Computed values

monoclinic OsK4O4 (C2/m, monoclinic)
functional: hybrid DFT (HSE06)
calculated least direct gap: 2.17 eV

tetragonal HoB2C2 (P4/mbm, tetragonal)
functional: DFT (r2SCAN)
nearest neighbours (B–C): 1.52 Å
nearest neighbours (Ho–C): 2.66 Å

monoclinic V3MnLi4O8 (C2/m, monoclinic)
functional: r2SCAN+U
electrons per atom (filled shells, Mn 3d): 5.0
band centre from the valence band top (filled shells, Mn 3d): -4.79 eV
electrons per atom (filled shells, V 3d): 3.2
band centre from the valence band top (filled shells, V 3d): -2.67 eV
electrons per atom (filled shells, O 2p): 5.1
band centre from the valence band top (filled shells, O 2p): -4.54 eV

orthorhombic CoMg14CuO16 (Pmmm, orthorhombic)
functional: r2SCAN+U shifted to the HSE06 gap
refractive index at long wavelengths: 1.75
electronic permittivity: 3.06
refractive index at 589 nm: 1.80
birefringence at long wavelengths: 0.156
birefringence at 589 nm: 0.246
Abbe number: 13

tetragonal CdHgMg2Se4 (I-42m, tetragonal)
functional: hybrid DFT (HSE06)
calculated least direct gap: 1.98 eV
calculated band gap with spin-orbit coupling: 1.85 eV
calculated least direct gap with spin-orbit coupling: 1.85 eV

rhombohedral GaCu8Ca3 (R3m, rhombohedral)
functional: DFT (r2SCAN)
states at the Fermi level per eV per atom of its element (Ca 3d): 0.44
states at the Fermi level per eV per atom of its element (Cu 3d): 0.11
states at the Fermi level per eV per atom of its element (Ga 4s): 0.064
states at the Fermi level per eV per atom of its element (Ga 4p): 0.68

monoclinic NiMnP (P2_1/m, monoclinic)
functional: DFT (r2SCAN)
nearest neighbours (Ni–P): 2.22 Å
nearest neighbours (Mn–P): 2.39 Å

orthorhombic RhMnV6 (Amm2, orthorhombic)
functional: DFT (r2SCAN)
formation energy: -0.20 eV/atom

trigonal Al4HfC4 (P-3m1, trigonal)
functional: hybrid DFT (HSE06)
calculated band gap: 0.00 eV

orthorhombic ZnSc3N (Imma, orthorhombic)
functional: DFT (r2SCAN)
quadrupole coupling size (N): 0.083 MHz
highest NQR line (N): 0.070 MHz

Ti4Ga2CO (P-3m1)
functional: DFT (r2SCAN)
states at the Fermi level per eV per atom of its element (Ti 3d): 0.66
states at the Fermi level per eV per atom of its element (Ga 4s): 0.010
states at the Fermi level per eV per atom of its element (Ga 4p): 0.11
states at the Fermi level per eV per atom of its element (C 2p): 0.023
states at the Fermi level per eV per atom of its element (O 2p): 0.090

tetragonal In4Ag4Sr (I4/m, tetragonal)
functional: DFT (r2SCAN)
permittivity at 633 nm (ε1): -15
permittivity at 633 nm (ε2): 28

WRh6Sb (P4/mmm)
functional: DFT (r2SCAN)
electrons per atom (filled shells, Sb 5p): 3.1
band centre from the Fermi level (filled shells, Sb 5p): -5.14 eV

Ag2AuSn (I-4m2)
functional: DFT (r2SCAN)
resistivity times mean free path along worst axis: 18.0 ×10⁻¹⁶ Ω m²

triclinic RePb2F8 (P-1, triclinic)
functional: r2SCAN+rVV10
volume: 14.1 Å³/atom

orthorhombic ZnLaTlSe3 (Cmcm, orthorhombic)
functional: r2SCAN+rVV10
hole mass (along a): 0.51 m_e
hole mass (along b): 0.65 m_e
hole mass (along c): 1.2 m_e